Computed values

[PET-OMat-S+D3(BJ) (machine-learned potential)] HfSnPtSe6 (space group R3): elastic stiffness constant C44 = 14.42 GPa, VRH Poisson's ratio = 0.384
[HISS] HfZrRuZn (space group I4/mmm): elastic stiffness constant C44 = 96.39 GPa, VRH Poisson's ratio = 0.254, polycrystalline P-wave velocity = 5.259 km/s, transverse wave speed cT in a polycrystalline solid = 3.018 km/s, ΘD (elastic) = 384.1 K
[PET-OMat-S (machine-learned potential)] RbNa2TaSe4 (space group I-42m): elastic stiffness constant C44 = 7.45 GPa, VRH Poisson's ratio = 0.336, polycrystalline P-wave velocity = 2.500 km/s, transverse wave speed cT in a polycrystalline solid = 1.242 km/s, ΘD (elastic) = 129.3 K
[PET-OMat-S (machine-learned potential)] CrFe4 (space group I4/mmm): elastic stiffness constant C44 = 111.0 GPa, VRH Poisson's ratio = 0.262, polycrystalline P-wave velocity = 5.562 km/s, transverse wave speed cT in a polycrystalline solid = 3.159 km/s, ΘD (elastic) = 464.6 K
[PET-OMAD-S (machine-learned potential)] ordered K0.5Na1.5PtH2 (space group P-4m2): elastic stiffness constant C44 = 4.49 GPa, VRH Poisson's ratio = 0.326, polycrystalline P-wave velocity = 2.563 km/s, transverse wave speed cT in a polycrystalline solid = 1.302 km/s, ΘD (elastic) = 164.5 K
[SevenNet-l3i5 (machine-learned potential)] CdGaSbSe (space group R3m): elastic stiffness constant C44 = 14.44 GPa, VRH Poisson's ratio = 0.317, polycrystalline P-wave velocity = 3.338 km/s, transverse wave speed cT in a polycrystalline solid = 1.729 km/s, ΘD (elastic) = 185.7 K
[MACE-MPA-0 (machine-learned potential)] TaVWRu (space group P4mm): elastic stiffness constant C44 = 82.56 GPa, VRH Poisson's ratio = 0.336, polycrystalline P-wave velocity = 5.330 km/s, transverse wave speed cT in a polycrystalline solid = 2.651 km/s, ΘD (elastic) = 355.5 K
[PET-OMat-S (machine-learned potential)] LaTiSiGe2 (space group I-4m2): elastic stiffness constant C44 = 53.63 GPa, VRH Poisson's ratio = 0.262, polycrystalline P-wave velocity = 4.950 km/s, transverse wave speed cT in a polycrystalline solid = 2.811 km/s, ΘD (elastic) = 342.4 K
[SevenNet-0 (machine-learned potential)] PdCu2Sn4 (space group R-3m): elastic stiffness constant C44 = 20.44 GPa, VRH Poisson's ratio = 0.410, polycrystalline P-wave velocity = 3.355 km/s, transverse wave speed cT in a polycrystalline solid = 1.311 km/s, ΘD (elastic) = 160.0 K
[GGA-PBEsol] InAl4N2P3 (space group R3m): elastic stiffness constant C44 = 39.42 GPa, VRH Poisson's ratio = 0.311, HV (empirical estimate) = 6.710 GPa, polycrystalline P-wave velocity = 6.981 km/s, transverse wave speed cT in a polycrystalline solid = 3.656 km/s, ΘD (elastic) = 472.0 K
[PET-MAD-S 1.6 (machine-learned potential)] ScPt2Ga (space group I4/mmm): elastic stiffness constant C44 = 53.50 GPa, VRH Poisson's ratio = 0.366
[SevenNet-l3i5 (machine-learned potential)] MgAg2SiS4 (space group I-42m): elastic stiffness constant C44 = 18.13 GPa, VRH Poisson's ratio = 0.379, polycrystalline P-wave velocity = 4.564 km/s, transverse wave speed cT in a polycrystalline solid = 2.017 km/s, ΘD (elastic) = 241.2 K